[HSE12s] BaZn₂Al(11-20) slab [R-3m, #166], film thickness 4.4 Å: work function Φ = 3.30 eV
[LDA] AuSb2S2 [P21/m]: N(E) within ~0.2 eV of E_F = 0.201 states/eV per atom
[PET-OMat-S (machine-learned potential)] Ti₂V₂Mn(110) slab [I4/mmm, #139], film thickness 8.5 Å: surface energy = 2.06 J m⁻²
[r2SCAN] Ca₂Pt₃AlGe₄ [P-4m2, #115]: a-axis length = 4.154 Å, length of lattice vector c = 10.87 Å
[PBEsol] Ru₅Si₃ [P6₃/mcm, #193], neutral Si(Ru) (14-fold site), 32-atom cell, Ru-rich growth conditions: E_f = 1.72 eV
[SOGGA] PdF₄ [I4₁md, #109], Ag(Pd), on 1 of 8 sublattice sites: net spin magnetization integrated over the cell = 1 Bohr magnetons, highest spin moment of any atom = 0.261 Bohr magnetons
[r2SCAN] Ba2Au4GaGe3 [P-4m2], neutral H interstitial, 30-atom cell: largest displacement of a host atom = 0.252 Å
[LDA] MnFe₂Ge(110) slab [F-43m, #216], film thickness 4.0 Å: work function Φ = 4.70 eV
[HSE06] CaIrInGa₂Al(001) slab [Pmma, #51], film thickness 14.2 Å (remark: doubtful: it includes the strain energy of another functional's geometry): surface energy = 1.08 J m⁻²
[r2SCAN] Ta₅Cr [C2/m, #12]: a-axis length = 10.29 Å, cell parameter along the b axis = 3.199 Å, length of lattice vector c = 6.536 Å, ρ = 15.54 g cm⁻³, average nearest-neighbour interatomic distance = 2.726 Å, conventional-cell β = 108.2 degrees
[HISS] SrMg2InSn [I4mm], (100) surface, 4.7 Å film: N(E) within ~0.2 eV of E_F = 0.443 states/eV per atom
[rMS-RPBEl] Fe₂Pt₂PdNi₂ [C2/m, #12] (remark: doubtful: it includes the strain energy of another functional's geometry): E_f = -0.18 eV per atom
[r2SCAN] PdAuAg, (100) surface slab, approximately 9 Å thick, indexed in the ordered unit cell, with Mg on the outermost Ag sites: N(E) within ~0.2 eV of E_F = 0.369 states/eV per atom
[r2SCAN+D3(BJ)] orange HgI₂ [I4₁/amd, #141], 2D sheet, 2 monolayers: harmonic mean of the directional hole effective masses = 0.875 mₑ
[PET-OMAD-S (machine-learned potential)] Pd₃InSn₂ [Cmcm, #63]: E_f = -0.51 eV per atom
[PBEsol] Nb2VCr21 [C2/m]: speed of sound (longitudinal, polycrystalline) = 7.309 km/s, polycrystalline transverse sound velocity = 3.851 km/s, elastic Debye temperature θ_D = 563.9 K
[HSE12s] Na₂Li₂SrP₂(11-20) slab [R-3m, #166], film thickness 4.4 Å: theoretical minimum vertical band gap = 1.077 eV
[PBEsol] Ta₂Nb₂As₇P [P1, #1]: bulk modulus = 146 GPa
[DD-RSH-CAM] RbKAgP [P2₁/m, #11]: theoretical width of the largest electronic gap close to E_F = 2.267 eV, theoretical energy gap between occupied and unoccupied states = 2.267 eV
[r2SCAN] Zr₃CuAl₃Si₂(10-10) slab [P-62m, #189], film thickness 11.6 Å: surface energy = 1.81 J m⁻²
[PBEsol] VCu2 [P6/mmm]: E_f = 0.06 eV per atom
[EV93] RbGaH₂ [Pnma, #62], In(Ga), on 1 of 16 sublattice sites: theoretical width of the largest electronic gap close to E_F = 1.738 eV, theoretical energy gap between occupied and unoccupied states = 1.738 eV
[r2SCAN] V₂CrMo₃Mn₆ [I4mm, #107] (remark: doubtful: the cells may be in different spin or electronic states, so their differences needn't come from the stated change): average volume per atom = 12.3 A^3/atom
[r2SCAN] Sr6Sn2O [P-3m1]: bulk modulus = 32 GPa